AlCo (Pm-3m, cubic), Br bound to the Al vacancy, 8 Co and 6 Al around the bromine atom / r2SCAN meta-GGA (remark: run without spin, though r2SCAN would give the crystal moments) / minimum Br-Co distance 2.47 Å / minimum Br-Al distance 2.89 Å / off-center displacement of Br from the vacancy at the nearest ideal Al site 0.00 Å